Simulation summary

r2SCAN with semicore states run on amorphous InGaZnO4 of low density (5.53 g/cm³), Ga atom (bonded to 4 O at 1.82 to 1.94 Å), defect-free, quenched sample 2 (remark: such values missed their lab check; a learned potential made the glass) finished: C_Q(⁷¹Ga) = 19.0 MHz
r2SCAN meta-GGA run on In-Ga-Zn oxide (amorphous, 1:3:2 metal atomic ratio), Ga atom (bonded to 4 O at 1.83 to 1.89 Å), defect-free, melt-quenched sample 2 (remark: such values missed their lab check; a learned potential made the glass) finished: C_Q(⁷¹Ga) = 15.5 MHz, asymmetry parameter η of the electric field gradient tensor = 0.88
r2SCAN with semicore states run on amorphous Ga2O3, Ga atom (bonded to 4 O at 1.84 to 1.87 Å), defect-free, quenched sample 1 (remark: such values missed their lab check; a learned potential made the glass; the sign means little, as η is near 1) finished: C_Q(⁷¹Ga) = 14.4 MHz